DFT results

formula, case, functional, remark, soft-mode frequency along the a axis [cm-1], frequency of the b-polarised soft phonon [cm-1], soft-mode wavenumber along c [cm-1], soft-mode fraction of the ionic dielectric constant along a, fraction of the b-axis ionic permittivity due to the soft mode, relative contribution of the soft mode to the lattice dielectric constant along c
perovskite SrHfO3:Ca (6 Ca_Sr per 8 f.u.), "one quasi-random cell, stress-free, space group P21/m, pseudocubic axes a ≤ b ≤ c", r2SCAN+rVV10, this method missed its lab check, 93, 107, 192, 0.16, 0.12, 0.19
perovskite BaTiO3 with 1 Ba for Ti and 1 O vacancy in 8 formula units, "lowest arrangement found, stress-free, space group Cm, pseudocubic axes a ≤ b ≤ c", LDA, "the same calculation in r2SCAN+rVV10 missed its lab check; the cell is polar, so this may be a frozen ferroelectric's response; its symmetry isn't settled", 12, 12, 158, 0.14, 0.14, 0.17
anatase TiO2 with 4 Al for Ti and 2 O vacancies in 12 formula units, "one quasi-random cell, stress-free, space group P1, the ideal anatase cell's axes a ≤ b", PBEsol, the same calculation in r2SCAN+rVV10 missed its lab check, 618, 315, 315, 0.09, 0.15, 0.09
"TiO2 (anatase, 8 f.u.) with Ti partially replaced by 1 Sc and 1 Sb", "lowest arrangement found, stress-free, space group Cm, the ideal anatase cell's axes a ≤ b", LDA, "the same calculation in r2SCAN+rVV10 missed its lab check; the cell is polar, so this may be a frozen ferroelectric's response", 57, 56, 328, 0.29, 0.16, 0.11
rutile TiO2, "(001) film strained 50% of the way to the lattice of IrO2, space group P42/mnm, the ideal rutile cell's axes a ≤ b", r2SCAN+rVV10, this method missed its lab check; r2SCAN+rVV10 missed a lab check of how strain shifts anatase's soft mode; undoped rutile TiO2 comes out much too soft, 134, 134, 128, 0.97, 0.97, 1
rutile TiO2 supercell (24 formula units) containing 1 oxygen vacancy and 2 Ga substituting for Ti, "lowest arrangement found, stress-free, space group Amm2, the ideal rutile cell's axes a ≤ b", LDA, "the same calculation in r2SCAN+rVV10 missed its lab check; the cell is polar, so this may be a frozen ferroelectric's response; undoped rutile TiO2 comes out much too soft", 108, 108, 77, 0.15, 0.15, 0.45
rutile TiO2 codoped with 1 Al_Ti and 1 F_O per 8 f.u., "lowest arrangement found, (110) film at -2% biaxial strain, space group Cm, the ideal rutile cell's axes a ≤ b", PBEsol, "the same calculation in r2SCAN+rVV10 missed its lab check; the cell is polar, so this may be a frozen ferroelectric's response; r2SCAN+rVV10 missed a lab check of how strain shifts anatase's soft mode; undoped rutile TiO2 comes out much too soft", 69, 69, 171, 0.32, 0.32, 0.13
SrTiO3 perovskite with 1 W on Ti sites and 1 strontium vacancy per 4 f.u., "lowest arrangement found, stress-free, space group P1, pseudocubic axes a ≤ b ≤ c", PBEsol, "the same calculation in r2SCAN+rVV10 missed its lab check; the cell is polar, so this may be a frozen ferroelectric's response; omits the quantum motion that keeps real SrTiO3 non-polar", 83, 116, 126, 0.13, 0.12, 0.29
"CaTiO3 perovskite (1 Al replacing Ti, 1 H interstitial, 8-f.u. cell)", "lowest arrangement found, stress-free, space group P1, pseudocubic axes a ≤ b ≤ c", PBEsol, "the same calculation in r2SCAN+rVV10 missed its lab check; the cell is polar, so this may be a frozen ferroelectric's response", 117, 60, 60, 0.18, 0.47, 0.27
"Zn/Sb co-substituted rutile TiO2 (1 Zn and 2 Sb per 8 f.u., each replacing one Ti)", "lowest arrangement found, stress-free, space group Imm2, the ideal rutile cell's axes a ≤ b", LDA, "the same calculation in r2SCAN+rVV10 missed its lab check; the cell is polar, so this may be a frozen ferroelectric's response; undoped rutile TiO2 comes out much too soft", 55, 55, 238, 0.56, 0.56, 0.17
RP-type layered perovskite Ca3Hf2O7, "stress-free, space group Cmc21, the ideal Ruddlesden-Popper cell's axes a ≤ b", LDA, the same calculation in r2SCAN+rVV10 missed its lab check, 172, 172, 182, 0.12, 0.12, 0.33
rutile-phase TiO2, "(100) film strained 50% of the way to the lattice of RhO2, space group Pnn2, the ideal rutile cell's axes", r2SCAN+rVV10, "this method missed its lab check; functionals disagree on whether it's polar; the cell is polar, so this may be a frozen ferroelectric's response; r2SCAN+rVV10 missed a lab check of how strain shifts anatase's soft mode; undoped rutile TiO2 comes out much too soft", 98, 106, 77, 0.99, 0.99, 1
rutile TiO2 supercell (16 formula units) containing 1 oxygen vacancy and 2 Al substituting for Ti, "lowest arrangement found, (101) film strained 50% of the way to the lattice of IrO2, space group Cm, the ideal rutile cell's axes", LDA, "the same calculation in r2SCAN+rVV10 missed its lab check; the rutile cell can't hold a distortion that may lower it; functionals give different space groups; for one orientation of the dopants; the cell is polar, so this may be a frozen ferroelectric's response; r2SCAN+rVV10 missed a lab check of how strain shifts anatase's soft mode; undoped rutile TiO2 comes out much too soft", 87, 87, 58, 0.37, 0.32, 0.67
rutile cell of 8 TiO2 formula units in which hafnium replaces 4 of the titanium atoms, "one quasi-random cell, stress-free, space group Cm, the ideal rutile cell's axes a ≤ b", r2SCAN+rVV10, "this method missed its lab check; the cell is polar, so this may be a frozen ferroelectric's response; undoped rutile TiO2 comes out much too soft", 180, 180, 82, 0.46, 0.46, 0.44
perovskite SrHfO3:Ca (4 Ca_Sr per 8 f.u.), "one quasi-random cell, stress-free, space group Pm, pseudocubic axes a ≤ b ≤ c", r2SCAN+rVV10, this method missed its lab check; the perovskite cell's tilts and polarity may come from its cation order, 138, 194, 194, 0.17, 0.19, 0.13
rutile-phase TiO2, "(110) film clamped to the lattice of SnO2, space group Ima2, the ideal rutile cell's axes a ≤ b", PBEsol, "the same calculation in r2SCAN+rVV10 missed its lab check; the cell is polar, so this may be a frozen ferroelectric's response; r2SCAN+rVV10 missed a lab check of how strain shifts anatase's soft mode; undoped rutile TiO2 comes out much too soft", 138, 138, 48, 0.68, 0.68, 0.47
rock-salt-structured MgO with Mg-site Be substitution (6 in 16 f.u.), "lowest arrangement found, stress-free, space group P1, pseudocubic axes a ≤ b ≤ c", r2SCAN+rVV10, this method missed its lab check; the rock-salt cell is probably only metastable; the rock-salt cell is far from its ideal form, 437, 610, 163, 0.08, 0.07, 0.20
"TiO2 (anatase, 8 f.u.) with Ti partially replaced by 2 Y and 1 Mo", "lowest arrangement found, stress-free, space group P1, the ideal anatase cell's axes a ≤ b", r2SCAN+rVV10, "this method missed its lab check; the anatase cell is partly reconstructed; the cell is polar, so this may be a frozen ferroelectric's response", 232, 64, 154, 0.20, 0.17, 0.09
rutile TiO2 supercell (8 formula units) containing 1 oxygen vacancy and 1 Mg substituting for Ti, "lowest arrangement found, (110) film clamped to the lattice of IrO2, space group Cm, the ideal rutile cell's axes a ≤ b", r2SCAN+rVV10, "this method missed its lab check; functionals disagree on whether it's polar; for one orientation of the dopants; the cell is polar, so this may be a frozen ferroelectric's response; r2SCAN+rVV10 missed a lab check of how strain shifts anatase's soft mode; undoped rutile TiO2 comes out much too soft", 34, 34, 151, 0.15, 0.15, 0.56
perovskite SrHfO3 with 4 Ba for Sr in 8 formula units, "one quasi-random cell, stress-free, space group Pmm2, pseudocubic axes a ≤ b ≤ c", r2SCAN+rVV10, this method missed its lab check, 73, 123, 131, 0.11, 0.18, 0.14
perovskite SrTiO3 with 1 Hf for Ti in 4 formula units, "(001) film clamped to the lattice of SrVO3, space group P4, pseudocubic axes a ≤ b", LDA, "the same calculation in r2SCAN+rVV10 missed its lab check; for one orientation of the dopants; the cell is polar, so this may be a frozen ferroelectric's response; r2SCAN+rVV10 missed a lab check of how strain shifts anatase's soft mode; omits the quantum motion that keeps real SrTiO3 non-polar", 141, 141, 135, 0.12, 0.12, 0.21
rutile cell of 8 TiO2 formula units in which zirconium replaces 4 of the titanium atoms, "one quasi-random cell, stress-free, space group Cm, the ideal rutile cell's axes a ≤ b", LDA, "the same calculation in r2SCAN+rVV10 missed its lab check; the cell is polar, so this may be a frozen ferroelectric's response; undoped rutile TiO2 comes out much too soft", 47, 47, 80, 0.54, 0.54, 0.37
"TiO2 (anatase, 8 f.u.) with Ti partially replaced by 4 Ga and 4 Ta", "lowest arrangement found, stress-free, space group P2/c, the ideal anatase cell's axes a ≤ b", LDA, the same calculation in r2SCAN+rVV10 missed its lab check, 269, 269, 292, 0.28, 0.28, 0.15
rutile TiO2 supercell (8 formula units) containing 1 oxygen vacancy and 1 Mg substituting for Ti, "lowest arrangement found, (001) film at +2% biaxial strain, space group P1, the ideal rutile cell's axes a ≤ b", PBEsol, "the same calculation in r2SCAN+rVV10 missed its lab check; functionals disagree on whether it's polar; the cell is polar, so this may be a frozen ferroelectric's response; r2SCAN+rVV10 missed a lab check of how strain shifts anatase's soft mode; undoped rutile TiO2 comes out much too soft", 65, 65, 87, 0.31, 0.35, 0.68